Compound; Symmetry; Method; Result
Ca2N2F; C2/c, monoclinic; DFT-r2SCAN; "N quadrupolar coupling constant CQ (absolute value) 2.73 MHz; highest N NQR frequency 2.20 MHz; Vzz(F) -1.51 ×10²¹ V/m²; asymmetry parameter of the electric field gradient at F 0.25"
Al2Ca; Imma, orthorhombic; DFT-r2SCAN; "Al quadrupolar coupling constant CQ (absolute value) 3.50 MHz; highest Al NQR frequency 1.03 MHz"